DFT results

transition-state theory on HSE06-D3(BJ)//r2SCAN+rVV10 gives the reaction Ge-O-H* + InMe3 → Ge-O-InMe2* + CH4 (next cycle's ligand exchange; following O-H* + GeCl4 → O-GeCl3* + HCl and then O-GeCl3* + H2O → O-GeCl2(OH)* + HCl and then O-GeCl2(OH)* + H2O → O-GeCl(OH)2* + HCl and then O-GeCl(OH)2* + H2O → O-Ge(OH)3* + HCl; the grafted Ge is bonded to one O of the surface) on α-cristobalite SiO2(101) with 4.9 single silanols per nm² (1.63 nm² cell) (remark: r2SCAN+rVV10 missed its lab check on barriers) a log10(r/s⁻¹) per free site from the gas at 1 Torr and 100 °C of 3.5, a log10(r/s⁻¹) per free site from the gas at 1 Torr and 200 °C of 2.9, a log10(r/s⁻¹) per free site from the gas at 1 Torr and 300 °C of 2.5, a log10(r/s⁻¹) per free site from the gas at 1 Torr and 400 °C of 2.2, a log10 of the rate constant (s⁻¹) for reaction from the adsorbed state at 100 °C of 4.5 and a log10 of the rate constant (s⁻¹) for reaction from the adsorbed state at 200 °C of 6.2. transition-state theory on r2SCAN+rVV10 predicts that the reaction NH2* + H2S → SH* + NH3 (surface group's replacement) on amorphous Si3N4 with 4.3 NH2 and 4.3 NH per nm² (cell area 1.16 nm²) (remark: not checked against measurements; a higher saddle may lie on the way; its edge-sharing tetrahedra may be unusually reactive; one patch of a glass that a learned potential made) has a log10(r/s⁻¹) per free site from the gas at 1 Torr and 100 °C of -6.4, a log10(r/s⁻¹) per free site from the gas at 1 Torr and 200 °C of -4.7, a log10(r/s⁻¹) per free site from the gas at 1 Torr and 300 °C of -3.6, a log10(r/s⁻¹) per free site from the gas at 1 Torr and 400 °C of -2.8, a log10 of the rate constant (s⁻¹) for reaction from the adsorbed state at 100 °C of -2.8 and a log10 of the rate constant (s⁻¹) for reaction from the adsorbed state at 200 °C of 0.2.